formula, symmetry, system, functional, substitution energy [eV]
cubic Laves phase YCo2, Fd-3m, "Ca substituting for Y, 1 in 8", DFT-PBEsol, 1.02